DFT results

Q: What does vdW-DF2 give for Fe5Nb4Sc [P4/mmm, No. 123] (+2.4% uniaxial strain along [100], other dimensions held)?
A: The calculated bandgap is 0.0 eV.

Task: estimate the B3LYP result for Zn3Be2S3Te2 [R3m, No. 160].
Answer: calculated bandgap 1.9 eV

Task: estimate the GW (G0W0@r2SCAN) result for a sheet of ordered W0.5Mo0.5S1.5Se0.5 (+2% uniaxial strain in its plane, at right angles to a shortest lattice vector).
Answer: calculated bandgap 2.5 eV

Task: estimate the HSE06 hybrid DFT result for ordered Hg0.8Zn0.2S0.8Se0.2 [R3m, No. 160].
Answer: calculated bandgap 0.7 eV

Q: What does DFT (PBEsol) give for Cu3Ni4 [I4/mmm, No. 139] (+1.5% biaxial strain in the (001) plane)?
A: The calculated bandgap is 0.0 eV.

Task: estimate the DD-r2SCANH result for SnSr2H8 [C2/m, No. 12].
Answer: calculated bandgap 4.1 eV

Task: estimate the MS-PBEl result for MgB4 [Pnma] (+3.6% biaxial strain in the (001) plane, other dimensions held).
Answer: calculated bandgap 0.2 eV

Task: estimate the DFT-LDA result for Sn2AuCu4Ag [Pmm2, No. 25].
Answer: calculated bandgap 0.0 eV